{"formula": "Ba3Mg2", "sg": "P4/mbm", "xc": "DFT (PBEsol)", "magnetic moment [μB/atom]": 0.00}
{"formula": "CsCl-type MgPd", "xc": "r2SCAN meta-GGA", "magnetic moment [μB/atom]": 0.00}
{"formula": "Sc3Si5", "sg": "P-62m", "xc": "r2SCAN meta-GGA", "magnetic moment [μB/atom]": 0.00}
{"formula": "ThIrSb", "sg": "F-43m", "xc": "r2SCAN+D4", "magnetic moment [μB/atom]": 0.00}
{"formula": "MgRh2Ge", "sg": "Fm-3m", "xc": "DFT (PBEsol)", "magnetic moment [μB/atom]": 0.00}
{"formula": "Li2Er8H8S9", "sg": "R-3m", "xc": "DFT (PBEsol)", "remark": "4f moments left out", "magnetic moment [μB/atom]": 0.00}
{"formula": "B1 MgSe", "xc": "r2SCAN+rVV10", "magnetic moment [μB/atom]": 0.00}
{"formula": "NaAg", "sg": "Fd-3m", "xc": "r2SCAN+rVV10", "magnetic moment [μB/atom]": 0.00}
{"formula": "AgScTiS4", "sg": "Imma", "xc": "r2SCAN+rVV10", "magnetic moment [μB/atom]": 0.00}
{"formula": "ErNi3Al9", "sg": "R32", "xc": "r2SCAN meta-GGA", "remark": "4f moments left out", "magnetic moment [μB/atom]": 0.00}
{"formula": "LuInI4", "sg": "P2/c", "xc": "r2SCAN meta-GGA", "magnetic moment [μB/atom]": 0.00}
{"formula": "BN", "sg": "P-6m2", "xc": "HSE06+D3", "magnetic moment [μB/atom]": 0.00}
{"formula": "BaSrPa2Ir4", "sg": "P21/m", "xc": "r2SCAN meta-GGA", "magnetic moment [μB/atom]": 0.00}
{"formula": "TmNiBN", "sg": "P4/nmm", "xc": "r2SCAN meta-GGA", "remark": "4f moments left out", "magnetic moment [μB/atom]": 0.00}
{"formula": "Ba3Ag4S5", "sg": "P-1", "xc": "r2SCAN+rVV10", "magnetic moment [μB/atom]": 0.00}
{"formula": "Na3Ca2BiO6", "sg": "Fddd", "xc": "r2SCAN+rVV10", "magnetic moment [μB/atom]": 0.00}
{"formula": "LiRhIrSi2", "sg": "P4/nmm", "xc": "r2SCAN meta-GGA", "magnetic moment [μB/atom]": 0.00}
{"formula": "Tb2ThNi2", "sg": "P4/mbm", "xc": "r2SCAN meta-GGA", "remark": "4f moments left out", "magnetic moment [μB/atom]": 0.00}
{"formula": "TiNbRe2", "sg": "Fm-3m", "xc": "r2SCAN meta-GGA", "magnetic moment [μB/atom]": 0.00}
{"formula": "RaAuBi", "sg": "P6_3/mmc", "xc": "r2SCAN+rVV10", "magnetic moment [μB/atom]": 0.00}
{"formula": "ZrAs", "sg": "Fm-3m", "xc": "DFT (PBE)", "magnetic moment [μB/atom]": 0.00}
{"formula": "PbS2O6F2", "sg": "P-3", "xc": "optB86b-vdW", "magnetic moment [μB/atom]": 0.00}
{"formula": "CsK2BN2", "sg": "I4/mmm", "xc": "r2SCAN+rVV10", "magnetic moment [μB/atom]": 0.00}
{"formula": "La2OsSiAs", "sg": "P4/nmm", "xc": "r2SCAN meta-GGA", "magnetic moment [μB/atom]": 0.07}
{"formula": "ordered Cs0.5Li1.5Pt3", "sg": "P-62m", "xc": "DFT (PBE)", "magnetic moment [μB/atom]": 0.00}
{"formula": "CsBaInTe3", "sg": "C2/m", "xc": "r2SCAN+rVV10", "magnetic moment [μB/atom]": 0.00}
{"formula": "La5Ni2Rh3", "sg": "Immm", "xc": "r2SCAN+rVV10", "magnetic moment [μB/atom]": 0.00}
{"formula": "SrIr2Si2", "sg": "I4/mmm", "xc": "DFT (PBE)", "magnetic moment [μB/atom]": 0.00}
{"formula": "CsRhPb4", "sg": "I4/mcm", "xc": "DFT (PBE)", "magnetic moment [μB/atom]": 0.00}
{"formula": "Pt5Ga", "sg": "P-62m", "xc": "r2SCAN meta-GGA", "magnetic moment [μB/atom]": 0.00}
{"formula": "DyScNi4", "sg": "F-43m", "xc": "r2SCAN meta-GGA", "remark": "4f moments left out", "magnetic moment [μB/atom]": 0.00}
{"formula": "alpha-ThSi2", "xc": "r2SCAN+rVV10", "magnetic moment [μB/atom]": 0.00}